DFT results

With ωB97X-D3(BJ), we obtain for gaseous MoMe(CO) (name: carbonyl(methyl)molybdenum) a Mo partial atomic charge (Hirshfeld) of 0.37 e, a charge on the methyl ligand from Hirshfeld population analysis of -0.32 e, a Hirshfeld (stockholder) charge of bound CO of -0.05 e, a net Hirshfeld spin population at the Mo site of 4.43, a sum of Hirshfeld atomic spin populations over the methyl ligand of 0.10 and a Hirshfeld spin population on the carbonyl ligand of 0.46. With ωB97X-D3(BJ), we obtain for gaseous MoF3(NH2)⁻ (quartet, anion of: amidotrifluoromolybdenum) a Mo partial atomic charge (Hirshfeld) of 0.51 e, a lowest F Hirshfeld atomic charge of -0.44 e, a most positive Hirshfeld charge on a single F atom of -0.38 e, a Hirshfeld charge on the NH2 ligand of -0.24 e, a net Hirshfeld spin population at the Mo site of 2.64 and a minimum Hirshfeld spin population on any F atom of 0.07.